Formula & System & Method & Remark & Result \\
\hline
clean Ni(111) & ordered monolayer of the sulfonic acid C4H10O3S (R-SO3H → RSO3* + ½ H2, R = butyl), surface density 3.85 molecules per nm², 1 in each cell & rev-vdW-DF2 & not checked against measurements & reaction energy per molecule relative to the uncoated surface and gas-phase molecules (negative = favorable) -1.28 eV; reaction energy per unit area relative to the uncoated surface and gas-phase molecules (negative = favorable) -4.9 eV/nm²; substrate workfunction (WF) before SAM deposition 5.37 eV \\
bare Ta(110) & ordered monolayer of the amine C6H7N (R-NH2 → RNH2*, R = phenyl), 5.21 molecules per nm², 2 per cell & optB88-vdW on rev-vdW-DF2 geometries & not checked against measurements; not every molecule is bonded to the surface & reaction energy per molecule relative to the uncoated surface and gas-phase molecules (negative = favorable) -0.95 eV \\
clean Au(111) & ordered monolayer of the phosphonic acid C6H2F5O3P (R-PO(OH)2 → RPO3H* + ½ H2, R = pentafluorophenyl), surface density 2.75 molecules per nm², 1 in each cell & rev-vdW-DF2 & not checked against measurements; without the herringbone reconstruction & reaction energy per molecule relative to the uncoated surface and gas-phase molecules (negative = favorable) -0.63 eV; reaction energy per unit area relative to the uncoated surface and gas-phase molecules (negative = favorable) -1.7 eV/nm²; substrate workfunction (WF) before SAM deposition 5.48 eV \\
bare Rh(111) & ordered monolayer of the alcohol C18H38O (R-OH → RO* + ½ H2, R = octadecyl), 4.02 molecules per nm², 1 per cell & optB88-vdW on rev-vdW-DF2 geometries & not checked against measurements & reaction energy per molecule relative to the uncoated surface and gas-phase molecules (negative = favorable) -2.50 eV \\